Simulation summary

CaRuSn in P4/nmm, tetragonal, (100)-oriented surface, 13.5 Å film | PBEsol | surface energy 1.28 J/m^2
FePt<sub>2</sub>Au<sub>3</sub> in Cm, monoclinic | SCAN+rVV10 | magnetic moment 0.62 μB per atom
K<sub>3</sub>OBr in P4/mbm, tetragonal, (101)-oriented surface, 10.6 Å film | r²SCAN+D4 | E<sub>vac</sub> − E<sub>CBM</sub> 0.74 eV
Zr<sub>6</sub>CoGa<sub>2</sub> in P-62m, hexagonal, Ta<sub>Zr</sub> center (14-fold site), 16.7% Ta | r²SCAN | a-axis lattice constant 7.726 angstrom | unit-cell parameter c 3.345 angstrom | mean dopant-site bond length (CN = 2) 2.486 angstrom | volume change per atom -2.943 %
TaPd<sub>9</sub>Sb<sub>2</sub> in P4/mmm, tetragonal, neutral Ta<sub>Pd</sub> center (site 4 of 4), 24-atom cell, from the pure elements | HSE06 (remark: doubtful: it includes the strain energy of another functional's geometry) | defect formation energy 0.90 eV
TaCoNiAl in F-43m, (110) surface, 6.3 Å film | HSE06 (remark: doubtful: it includes the strain energy of another functional's geometry) | surface energy 2.07 J/m^2
Mn<sub>5</sub>Co<sub>2</sub> in C2/c, monoclinic | PBEsol | ΔH<sub>f</sub> -0.07 eV/atom
SnGe2SiSe4S4 in P2 | r²SCAN | computed band gap E<sub>g</sub> 2.24 eV
Ti2Co3NiSiGe3 in P1 | r²SCAN+rVV10 | mean density of states in a window of roughly ±0.4 eV centred on E<sub>F</sub> 0.697 states/eV per atom | mixing energy relative to Ti<sub>2</sub>Co<sub>3</sub>NiSi<sub>4</sub> and Ti<sub>2</sub>Co<sub>3</sub>NiGe<sub>4</sub> in the C222 structure 0.599 meV/atom
Ir<sub>2</sub>Ni<sub>3</sub> in R-3m, rhombohedral, (10-11)-oriented surface, 6.8 Å film | LDA | magnetic moment 0.31 μB per atom
Pd<sub>12</sub>GaSb<sub>3</sub> in P4/mmm, tetragonal, neutral Ga<sub>Pd</sub> center (site 1 of 5), 32-atom cell | r²SCAN | mean density of states in a window of roughly ±0.4 eV centred on E<sub>F</sub> 0.533 states/eV per atom
dicalcium stannate (Ca<sub>2</sub>SnO<sub>4</sub>) in Imma, orthorhombic, Ga<sub>Sn</sub> center, 1 in 4 | HSE06 | computed largest energy gap near the Fermi level 3.333 eV | computed gap between the highest occupied and lowest unoccupied levels 0.000 eV | total spin magnetic moment of the cell 1 μ_B | highest spin magnetic moment among all atomic sites 0.239 μ_B; vs expt.: undoped Ca2SnO4 (Pbam): band gap = 5.05 eV